1. SiO$_{2}$ in P3$_{1}$21, α-quartz structure, uniaxial tension along [10-11], all other stress components relaxed: r²SCAN (remark: the indices depend on the axes' setting, which may be turned 180° about c from the usual one) distance between the Si-O neighbours that the load stretches most (at 0% tensile strain) 1.613 Å, distance between the Si-O neighbours that the load stretches most (at 1% tensile strain) 1.614 Å, distance between the Si-O neighbours that the load stretches most (at 2.5% tensile strain) 1.615 Å, distance between the Si-O neighbours that the load stretches most (at 5% tensile strain) 1.619 Å, distance between the Si-O neighbours that the load stretches most (at 7.5% tensile strain) 1.624 Å, distance between the Si-O neighbours that the load stretches most (at 8.8% tensile strain) 1.629 Å